amorphous tin zinc silicon oxide (Sn₀.₅₆Zn₀.₂₃Si₀.₂₁O₁.₇₇) by r2SCAN with HSE06's shift (remark: a learned potential made the glass) => theoretical E_g (Tauc) 2.621 eV
amorphous silicon lanthanum aluminum oxide (Si₀.₆₅La₀.₂₅Al₀.₁O₁.₈₂₅) by r2SCAN+U with HSE06's shift (remark: a learned potential made the glass) => theoretical E_g (Tauc) 6.596 eV, index of refraction (n) for 633 nm light 1.665